Simulation summary

formula, case, method, remark, result
amorphous InGaZnO4 (cooled at 3 K/ps), "O atom (of a hydroxyl; neighbours Zn at 1.99 Å (which has 4 O), Zn at 2.07 Å (4 O), Zn at 2.08 Å (5 O); H at 0.988 Å; 0.99 Å from the defect) at interstitial H (charge -1; as a hydroxyl; nearest metals Zn at 2.3 Å, Zn at 2.6 Å, Zn at 2.6 Å, In at 2.7 Å and Zn at 2.9 Å)", r²SCAN ΔSCF, "a learned potential made the glass; metals trap two of the electrons, and in HSE06 such forms are almost never as stable as charge +1; includes a lasting rearrangement of the glass; without the cell's charged background, about 0.2 eV higher per unit of positive charge", O 1s XPS binding energy shift vs. the mean over O atoms in the defect-free film 1.73 eV
SiO₂/Si(111) stack, O atom (bonded to 2 Si at 1.60 to 1.61 Å with an angle of 149°; 5.5 Å into the amorphous SiO2 from the interface) in a stack, PBEsol ΔSCF on HSE06 geometries, atoms' shifts narrowly missed their lab check; one small model of the interface, "O 1s binding energy shift relative to the average inside the amorphous SiO₂ -0.07 eV; O 1s binding energy shift without final-state screening, measured from the average line inside the amorphous SiO₂ -0.02 eV; ΔBE(O 1s) from final-state screening (vs. a-SiO₂ interior average) -0.05 eV"